Calculated properties

DFT-PBEsol predicts that Fe2CoAl (F-43m) has an elastic constant C12 of 164.6 GPa, an elastic constant C44 of 157.6 GPa, a largest spin moment on one atom of 2.513 μB, a Poisson's ratio (Hill average) of 0.283, a longitudinal speed of sound in a polycrystal of 6.741 km/s and a transverse speed of sound in a polycrystal of 3.711 km/s.